Computed values

Compound  Space group  Method  Result
ordered Hf0.25Zr0.25Ti0.5O2  #8  DFT-PBEsol  average distance d_avg from Zr to the 6 nearest atoms 2.068 angstrom; average distance d_avg from Hf to the 6 nearest atoms 2.048 angstrom
ZrTiN2O  #9  DFT-PBE  average distance d_avg from Zr to the 6 nearest atoms 2.203 angstrom
ordered Hf0.5Zr0.25Ti0.25O2  #47  DFT-r2SCAN  average distance d_avg from Zr to the 6 nearest atoms 2.094 angstrom
BaSrZrTiO6  Pmm2  DFT-PBEsol  average distance d_avg from Zr to the 6 nearest atoms 2.068 angstrom
HfZrW2N4O4  Cm  DFT-PBEsol  average distance d_avg from Zr to the 6 nearest atoms 2.164 angstrom; average distance d_avg from Hf to the 6 nearest atoms 2.146 angstrom
ordered CaHf0.25Zr0.75Te3  #2  DFT-PBEsol  average distance d_avg from Zr to the 6 nearest atoms 2.869 angstrom
ordered BaAg2Hf0.5Zr0.5O4  #2  DFT-PBEsol  average distance d_avg from Zr to the 6 nearest atoms 2.135 angstrom
Hf4Zr2C3N3  #12  DFT (LDA)  average distance d_avg from Zr to the 6 nearest atoms 2.272 angstrom; average distance d_avg from Hf to the 6 nearest atoms 2.274 angstrom